Simulation summary

ωB97M(2) with measured sublimation enthalpies gives the reaction Mo((CH3)3CN)2Cl2(g) → Mo(s) + 2 CH3C(CH2)CH3(g) + Cl2(g) + H2(g) + N2(g) (remark: the same calculation in ωB97M-V missed its lab check) a Δ<sub>r</sub>H(298 K) of 3.78 eV. ωB97M(2) with measured sublimation enthalpies predicts that the reaction 1/2 [RuF5]2(g) + 5/4 CH3OH(g) → Ru(s) + 5/4 CO(g) + 5 HF(g) (remark: the same calculation in ωB97M-V missed its lab check) has a Δ<sub>r</sub>H(298 K) of -3.28 eV.